[r²SCAN] an extra La atom in amorphous Si2N2O, charge +1, mean over cells (remark: not checked against measurements; a learned potential made the glass; the guest binds to a flaw of the glass in some cells; a lower path may be missing): barrier to migrate 10 Å from its lowest site = 6.50 eV
[PBEsol ΔSCF on r²SCAN+rVV10 geometries] α-cristobalite SiO2(101) with 4.9 single silanols per nm², C atom (in a molecule with no bond to the surface; bonded to 3 H and C; C-C 1.52 Å) of intact adsorbed Hf(NEtMe)4, coverage 0.61 per nm² (remark: its lab check passed, but had no case like this; at best metastable, as a reacted form is lower): core-level C 1s binding energy (from the vacuum level of the adsorbate-free surface, calibrated to one measured line) = 290.40 eV